Computed values

According to HSE06 on r2SCAN geometries, a Ga atom (bonded to 4 O at 1.83 to 1.90 Å) in amorphous Ga-Zn oxide (Ga:Zn = 1:1) (defect-free, quenched sample 8) (remark: such values missed their lab check; a learned potential made the glass; the sign means little, as η is near 1) has a ⁷¹Ga QCC (C_Q) of 14.0 MHz.

According to r2SCAN-D4/SMD//B3LYP-D4, the aqueous oxidation of the Si-C bond of Si(OH)2F-CH3 (a cluster model of a low-k organosilicate) by HO2⁻ (3 further explicit waters, etchant at 1 mol/L, multistep oxidation) (remark: this method missed its lab check) has a free energy of activation ΔG_act (25 °C, max. rise from reactants or any prior minimum) of 67.2 kJ mol⁻¹ and a log10 of the Eyring rate constant per bond (s⁻¹) at 25 °C and 1 M etchant of 1.0.

At the rev-vdW-DF2 level, the reaction Al(C2H5)3* → Al(C2H5)2* + C2H5* on Al/Sc-terminated Al3Sc(111) precovered with 2.5 (Cp) per nm² (2.03 nm² cell) (remark: this method missed its lab check on clean surfaces' barriers; the clean surface's cell may differ in width) shows a ΔETS relative to the clean surface (gas-phase reference for both) of 0.52 eV.

At the RPBE//rev-vdW-DF2 level, the reaction Rh(hfac)(CO)2* + H* → Rh(CO)2* + Hhfac* on Rh(111) precovered with 7.6 H per nm² (1.57 nm² cell, Hhfac: hexafluoroacetylacetone (enol), hfac: hexafluoroacetylacetonate) (remark: the barrier may be too low, as DFT didn't follow the whole path; DFT didn't follow the whole path) shows an activation energy relative to the separately adsorbed reactants of 0.77 eV.

At the rev-vdW-DF2 level, CHCCHCC(ads) → CHCC(ads) + CHC(ads) on IrAl(110) (Al/Ir termination, Al precoverage 15.6 nm⁻²) (cell cross-section 1.02 nm^2) (remark: the barrier may be too high, as the path starts above the reactants' lowest state; the surface itself rearranges) shows a C···C distance in the TS, breaking bond of 2.07 Å, an absolute value of the transition-state imaginary frequency, frozen slab of 391 1/cm and a ZPE correction to the forward barrier of -0.08 eV.

At the RPBE-D3//r2SCAN+rVV10 level, CF2 adsorbed on AlN(0001), with OH on three in four of the top Al atoms and H2O on the rest (coverage 1.00 per nm², reacted: CHF2 (with H from the surface, on O)) (remark: not checked against measurements; the slab has an unscreened polarization field; the surface is metastable, as it has a lower form; other products may be lower) shows a reactive chemisorption energy, gas-phase reference (negative = exothermic) of -2.70 eV.

At the rev-vdW-DF2 level, *HCOOH → *COOH + *H on CH3*-precovered Ru(0001), 5.9 CH3* nm⁻² (cell cross-section 1.02 nm^2) (remark: this method missed its lab check on clean surfaces' barriers) shows an activation energy from the adsorbed reactant of 0.41 eV, an activation energy of the reverse reaction from the separately adsorbed products of 1.24 eV and a ΔETS relative to the clean surface (gas-phase reference for both) of 0.33 eV.

According to r2SCAN ΔSCF on r2SCAN+rVV10 geometries, an O atom (in C4H10AlO4; bonded to C and O; accepting an H bond from O) of the adsorbed product of the step O-AlMe(OiPr)* + O3 → O-Al(OiPr)(OOOMe)* (earlier: AlMe2(OiPr) monomer binds at O-H and loses Me as CH4) on hydroxylated α-Al2O3(0001) surface with 15.3 bridging OH groups per nm² (adsorbed at a surface density of 0.73 × 10¹⁴ per cm²) (remark: not checked against measurements; the product may have lower forms; less sure, as electrons probably drifted into a level that the hole pulls down) has a BE(O 1s) − BE(O 1s, O bonded to O in O3 gas) of -4.12 eV and a final-state relaxation contribution to the O 1s chemical shift referenced to O bonded to O in the free O3 molecule of -2.00 eV.

At the TASK on r2SCAN+rVV10 geometries level, selenium-doped 2H-WS2 (P63/mmc) at a doping level of 7.7×10²⁰ atoms/cm³ (2.08% S-site substitution) (non-SOC calculation, bulk layered phase, ordered array of charge-neutral dopants, undoped lattice constants from r2SCAN+rVV10) (remark: not checked against measurements) shows an rms electron–defect scattering matrix element of the dopant multiplied by supercell volume Ω, for q = 0.66 Å⁻¹ at 0.00 eV from the conduction band edge of 6 eV Å³.

According to DD-r2SCAN, a Ti substitutional on La in hexagonal lanthanum sesquioxide (total magnetic moment 1 μB for q = +2 and 0 μB for q = +1) (remark: the host itself traps this carrier about as well) has a (+/2+) double donor level above the valence band of 1.11 eV and a (+/2+) double donor level below the conduction band of 4.92 eV.

According to PBEsol on r2SCAN geometries, amorphous In2O3 with one added Ta atom (+5 charge state, Fermi level at the middle of the gap, averaged over supercells using the most stable site in each) (remark: not checked against measurements; a learned potential made the glass) has a heat of solution relative to bulk Ta of -9.54 eV and a solution energy with a gas-phase Ta atom as reference of -18.47 eV.

At the HSE06 level, B_Si–H complex near the SiO2/Si(001) interface (model 3) (7.7 Å on the silicon side of interface no. 1) (remark: one site in one model; the passivant doesn't stay bonded at the defect; its depth differs with its charge) shows a total spin magnetization in charge state -2 of 0.00 μ_B.